[HSE06 hybrid DFT] α-quartz SiO2 [P3221], Mg on Si's site, charge -1, spin 1/2, about C1 symmetry, nucleus: Si with 4 O at 1.56 to 1.64 Å, 3.65 Å from the atom with the most spin (remark: HSE06, which gave the structure, may spread the hole too far): spin density integrated over the atom's Voronoi cell = 0.000 electrons
[r2SCAN meta-GGA] InGaZnO4 [P2/m, #10], substitutional Si impurity at the Ga site neighboring a substitutional Si impurity at the Ga site, Ga and Zn ordered in rows, charge +2, Ci but nearly C2h symmetry, local vibrational mode: the 5th highest of 8 (remark: its lab check passed, but had no case like this): harmonic frequency shift Δω of the defect with a ³⁰Si–³⁰Si pair relative to ²⁸Si–²⁸Si = -9.0 cm-1
[HSE06 ΔSCF on r2SCAN+rVV10 geometries] bare monoclinic HfO2(-111), C atom (bonded to 3 H and C; 1.8 Å above the adsorbate-free surface's top heavy atom) of intact adsorbed GaEt3, coverage 0.76 per nm² (remark: its lab check passed, but had no case like this): C 1s core ionization energy (relative to the vacuum level of the surface with no adsorbate, calibrated using one experimental peak) = 289.73 eV
[r2SCAN+rVV10//rev-vdW-DF2] surface reaction CH3CO_ads → CH3_ads + CO_ads over Ru(10-11) (remark: the same calculation in rev-vdW-DF2 missed its lab check): energy barrier for the surface reaction from the adsorbed initial state = 1.02 eV
[r2SCAN with HSE06 band edges] zincite (ZnO), H in an interstitial position, chemical potentials referenced to the elemental phases (remark: not checked against measurements): defect formation energy at mid-gap = -0.30 eV, defect charge state q (E_F at midgap) = 1 e
[scalar-relativistic Hartree-Fock] free pair of neutral krypton and hafnium atoms, most stable electronic state found within the spin-unrestricted approach (remark: unlike r2SCAN's): net unpaired electron count at an internuclear distance of 1.6 Å = 2
[HSE06 hybrid DFT] diamond cubic Si, Ag on a lattice site, charge 0, spin 1/2, about Cs symmetry, nucleus: Si with 3 Si at 2.32 to 2.35 Å and 1 Ag at 2.48 Å, 3.97 Å from the atom with the most spin (remark: not the lowest state that a search found; not HSE06's ground state; may be spin-contaminated; sensitive to the k-mesh; rough, as it's sensitive to the k-mesh; the isotropic part lacks core polarization): A_iso(²⁹Si) = 143 MHz, anisotropic ²⁹Si hyperfine constant b (A∥ = a + 2b) = 39.4 MHz
[rev-vdW-DF2] adsorbed CH3 on the Si/Ti-terminated (0001) surface of Ti5Si3, 1.44 nm² surface supercell (remark: the surface itself rearranges): work function at a coverage of 11.8 per nm² = 3.82 eV, mean Bader charge per adsorbate at 11.8 per nm² = -0.64 e
[rev-vdW-DF2] clean Mo(110), ordered monolayer of the amine C10H6F17N (R-NH2 → RNH2*, R = 1H,1H,2H,2H-perfluorodecyl), 1-molecule cell, 2.86 molecules/nm² (remark: this kind of calculation missed its lab check; such tilts were far too large): inclination of the molecular tails to the surface normal = 47 °
[r2SCAN+SOC] rock-salt SnP [Fm-3m, #225] (remark: not checked against measurements): electron-phonon coupling strength λ = 0.573, λ_tr = 0.664, ω_log = 19.3 meV
[r2SCAN+rVV10//rev-vdW-DF2] CH3CCH on the (211) surface of rhodium (remark: the same calculation in rev-vdW-DF2 missed its lab check on binding energies; the slab's lower magnetic state isn't used): ΔG_ads (harmonic approximation, 200 °C, 10 Pa) = -2.15 eV, ΔG_ads (harmonic approximation, 300 °C, 10 Pa) = -1.88 eV, ΔG_ads (harmonic approximation, 400 °C, 10 Pa) = -1.61 eV
[r2SCAN+rVV10//PBE0-D3(BJ)] the gas-phase reaction SiI2 → SiI + I: Δ_rH(298 K) = 271.6 kJ/mol
[LDA on r2SCAN+rVV10 geometries] wurtzite AlN with Mg replacing Al at the 180° domain wall on (21-30), IDB*-type boundary kinked every 2½ cells, advancing by displacement of its kinks, defect in the -1 charge state, 123 Å² of wall per defect (remark: not checked against measurements): intrinsic domain-wall motion barrier (no defect) for the same wall area = 1.448 eV
[ωB97X-D3(BJ)] product complex (PC) for the ligand exchange TiF4(g) + Al(C2H5)3(g) → Ti(C2H5)F3(g) + Al(C2H5)2F(g), multiplicity = 1: scissile Ti–F bond distance = 2.03 Å, MBO of the Ti–F bond that breaks in the reaction = 0.39, scissile Al–C bond distance = 4.09 Å, MBO of the Al–C bond that breaks in the reaction = 0.00, r(Ti–C) for the bond made in the reaction = 2.02 Å, MBO(Ti–C) for the bond formed during the reaction = 1.17
[r2SCAN + one-dimensional multiphonon theory with HSE06 coupling] zinc-blende Si0.5Ge0.5, Ge-site vacancy, ordered alloy, total magnetic moment 1 μB for q = -1 and 2 μB for q = -2 (remark: the same atoms are lower as another defect; the spin is unsure; the carrier changes its orbital on the way; from an extrapolated curve; other routes probably dominate; such values missed their lab check badly, and real capture can be far faster): hole capture cross section by direct multiphonon emission at 300 K for the defect in charge state -2 = 5e-20 cm²
[HSE06 hybrid DFT] β-Si3N4, substitutional Ga impurity at the Si site (remark: not checked against measurements): highest stable charge q = 0.00 e, lower limit of the stable charge states = -1 e
[HSE06 hybrid DFT] interstitial hydrogen near the HfO2/Si(001) heterointerface, 0.6 Å into the Si from interface 1, the upper (001) face of Si against HfO2, bonded to 1 O at charge +1, bonded to 1 Hf + 1 Si at charge -1 (remark: one site in one model; one charge is only metastable; its depth differs with its charge; this method missed its lab check; includes rebonding): ΔQ between the relaxed geometries of charge states +1 and -1 = 9.6 amu^½ Å
[r2SCAN meta-GGA] an extra Li atom in hydrogenated amorphous silicon carbide (SiC:H) with 42% H, charge +1, Fermi level at mid-gap, mean over cells' lowest sites (remark: not checked against measurements; the glass is a bond-switching model; the glass settled further in some cells): heat of solution relative to bulk Li = 0.06 eV, solution energy relative to a free Li atom = -1.51 eV
[harmonic transition-state theory on rev-vdW-DF2] ligand detachment step from CuO(hfac)* to CuO* + hfac* at the Cu(111) surface, hfac: hexafluoroacetylacetonate (remark: this method missed its lab check on barriers): base-10 logarithm of the forward reaction rate constant in s⁻¹ at 200 °C = 3.1, base-10 logarithm of the forward reaction rate constant in s⁻¹ at 300 °C = 4.8, base-10 logarithm of the forward reaction rate constant in s⁻¹ at 400 °C = 6.0, log10 of the site-normalized backward rate constant in s⁻¹ at unit coverages, 300 °C = 11.8
[HISS] single N-for-O substitution in an amorphous oxide with cation composition In:Ga:Zn = 2:1:1, for E_F at the conduction band minimum and ½N2 and ½O2 reservoirs, at the oxygen site formerly bound to gallium at 1.83 and 1.84 Å and zinc at 2.03 Å (remark: a learned potential made the glass; not checked against measurements, and a related check on crystals missed; a single hole may be bound too weakly; one site in one model): formation energy of the defect in the 0 charge state = 4.96 eV
[r2SCAN+rVV10] fluorine-passivated β-Ga2O3(010) with 11.6 fluorine atoms per nm², ligand transfer F* + HI → I* + HF, which hands I to a top Ga atom (originally bonded to 3 F and 2 O), surface unit cell of 1.37 nm² (remark: the surface is metastable, as it has a lower form): zero-point correction to the adsorption energy before reaction = 0.05 eV
[PBEsol on rescaled r2SCAN geometries] Ru2Al3 [I4/mmm, #139], O diffusing interstitially (remark: not checked against measurements): classical energy barrier to three-dimensional migration (no ZPE) = 2.26 eV, energy barrier to diffusion in 3D with zero-point vibrational energy from r2SCAN = 2.24 eV
[r2SCAN meta-GGA] amorphous 4:2:3 indium-gallium-zinc oxide, O atom (bonded to 1 In, 1 Ga and 1 Zn; 1.50 Å from the defect) at an O vacancy holding two H (charge +2; as one H on metal and a hydroxyl; the missing O was bonded to 2 In and 2 Ga; nearest metals Ga at 1.8 Å, Ga at 2.2 Å, In at 2.4 Å, In at 2.5 Å and Zn at 3.5 Å) (remark: not checked against measurements; a learned potential made the glass; without the cell's charged background, about 0.2 eV higher per unit of positive charge; with the core hole its sign may differ): initial-state chemical shift of the O 1s binding energy from its mean in the defect-free film = 0.53 eV, initial-state O 1s core-level binding energy shift relative to the same atom in the defect-free structure = 0.76 eV
[HSE06 hybrid DFT] O vacancy decorated with 2 H atoms near the amorphous Al2O3/amorphous InGa3Zn2O8 interface, 0.7 Å into the a-Al2O3 from interface 1 (remark: one site in one model; one charge is only metastable; includes a wider rearrangement of the stack; this method missed its lab check): (+2/+1) charge transition level above the VBM of amorphous InGa3Zn2O8 = 5.04 eV